Simulation summary

Within DFT-r2SCAN, the Al_Hf–Nb_Hf pair in baddeleyite-type hafnia (net charge 0 e) is found to have a q_Bader(O) for one atom 2.9 Å from the defect center (higher of 2 distinct values at this distance) of -1.33 e, a net Bader charge of one oxygen atom located 3.1 Å from the center of the defect, for the lower-valued of 2 kinds of site there of -1.37 e, a q_Bader(O) for one atom 3.1 Å from the defect center (higher of 2 distinct values at this distance) of -1.25 e, a Bader charge of one Hf atom 3.1 Å from the defect center of 2.66 e, a Bader charge of one O atom 3.2 Å from the defect center of -1.31 e and a Bader charge of one O atom 3.7 Å from the defect center of -1.40 e.

Within r2SCAN on r2SCAN+rVV10 geometries, a surface O atom (bonded to Si, and to Sb of the adsorbate; 0.4 Å below the adsorbate-free surface's top heavy atom) beside the adsorbed product of the step O-SbCl2* + H2O → O-SbCl(OH)* + HCl (earlier: SbCl3 binds at O-H and loses Cl as HCl) on SiO2(101) (α-cristobalite, single SiOH: 4.9 nm⁻²) (surface concentration Γ = 0.61 nm⁻²) (remark: the product may have lower forms; less sure, as electrons probably drifted into a level that the hole pulls down) is found to have a final-state Bader charge of O, including the core-hole charge of -0.85 e.

Within DFT-r2SCAN, C on O's site next to Ti on Zr's site in monoclinic ZrO2 in P21/c (charge -2, on the O site with 4 Zr at 2.15 to 2.27 Å) is found to have a Bader charge of one O atom 2.2 Å from the defect center of -1.34 e, a net Bader charge of one oxygen atom located 2.3 Å from the center of the defect, for the lower-valued of 2 kinds of site there of -1.34 e, a q_Bader(O) for one atom 2.3 Å from the defect center (higher of 2 distinct values at this distance) of -1.26 e, a Bader charge of one O atom 2.4 Å from the defect center of -1.27 e, a Zr Bader charge averaged over 2 atoms located 2.6 Å from the center of the defect of 2.52 e and a Bader charge of one Zr atom 2.9 Å from the defect center of 2.53 e.

Within DFT-r2SCAN, the Ag_Zn–Al_Zn pair in wurtzite zinc(II) oxide (net charge 0 e) is found to have a Bader charge of one O atom 3.7 Å from the defect center of -1.23 e, a Bader charge of one Zn atom 4.2 Å from the defect center of 1.27 e, a Zn Bader charge averaged over 5 atoms located 4.3 Å from the center of the defect of 1.27 e and a Bader charge of one Zn atom 4.9 Å from the defect center of 1.27 e.

Within DFT-r2SCAN, the W_Hf–Y_Hf pair in HfZrO4 (HZO) in Pc (ferroelectric orthorhombic phase with alternating (001) planes of Hf and Zr, q = +1) is found to have a Bader charge of one O atom 3.1 Å from the defect center of -1.34 e, a Bader charge of one Zr atom 3.1 Å from the defect center of 2.68 e, a Bader charge of one O atom 3.2 Å from the defect center of -1.25 e, a Bader charge of one O atom 3.7 Å from the defect center of -1.23 e, a Bader charge of one O atom 3.8 Å from the defect center of -1.33 e and an O Bader charge averaged over 2 atoms located 3.9 Å from the center of the defect of -1.33 e.

Within DFT-r2SCAN, the Al_La–N_O pair in hexagonal lanthana (charge -1, on the O site with 4 La at 2.37 to 2.45 Å, atom: O with 1 Al at 1.82 Å and 3 La at 2.52 to 2.61 Å, 1.8 Å from the defect) is found to have a ground-state q_Bader(O) of -1.52 e and a Bader charge difference Δq of O (defective minus pristine crystal) of -0.16 e.

Within r2SCAN on r2SCAN+rVV10 geometries, a surface O atom (bonded to 4 Ga; 1.5 Å below the adsorbate-free surface's top heavy atom) beside reacted BCl3 (split into BCl2 (on Ga and O) and Cl (on Ga)) on beta-Ga2O3 (010) (clean surface) (surface concentration Γ = 0.73 nm⁻²) (remark: the surface is metastable, as it has a lower form; other products may be lower) is found to have a ground-state partial charge on O from Bader analysis of -1.30 e and a final-state Bader charge of O, including the core-hole charge of -0.82 e.

Ca on Al's site next to Y on Al's site in alpha-Al2O3 in R-3c (charge -1) was studied in DFT-r2SCAN, where its O Bader charge averaged over 3 atoms located 2.9 Å from the center of the defect equals -1.63 e, its Bader charge of one O atom 3.3 Å from the defect center equals -1.61 e, its Bader charge of one O atom 3.5 Å from the defect center equals -1.63 e, its Bader charge of one O atom 3.7 Å from the defect center equals -1.62 e, its Bader charge of one O atom 4.0 Å from the defect center equals -1.63 e and its Bader charge of one Al atom 4.1 Å from the defect center equals 2.51 e.